formula  space group  system  method  remark  highest-frequency Γ mode without LO–TO splitting [cm-1]
trigonal magnesium zinc oxide (MgZnO2)  P3m1  +1.5% uniaxial strain along [11-20]  DFT-PBEsol  without LO-TO splitting  535